ωB97M(2) with measured sublimation enthalpies and rev-vdW-DF2's formation energy of the solid predicts that the reaction Ni(iPr-amd)2(g) + SiH3Cl(g) → NiSi(s) + 2 CH3CH(CH3)NCHCH3(g) + 4/3 CH3CCH(g) + 2 HCN(g) + 10/3 H2(g) + HCl(g) (iPr-amd: N,N'-diisopropylacetamidinate) (remark: the same calculation in ωB97M-V missed its lab check) has an enthalpy of reaction at 298 K of 5.48 eV.
r²SCAN+rVV10//rev-vdW-DF2 predicts that the reaction Al(CH3CH(CH2)CH3)(acac)* → Al(CH3CH(CH2)CH3)* + acac* on Al-terminated NiAl(100) (acac: acetylacetonate) (remark: this method puts whole depositions too far uphill) has a Δ_rE for separately adsorbed species of 0.25 eV.